Simulation summary

gaseous InMe(OH)2, name: dihydroxo(methyl)indium / binary-encounter-Bethe (BEB) theory on Hartree-Fock orbitals with an ωB97M-V threshold (remark: not checked against measurements) / total electron-impact ionization cross section at 100 eV: 10.1 Å² / total electron-impact ionization cross section at 200 eV: 8.64 Å² / total electron-impact ionization cross section at 500 eV: 5.42 Å² / total electron-impact ionization cross section at 1000 eV: 3.39 Å²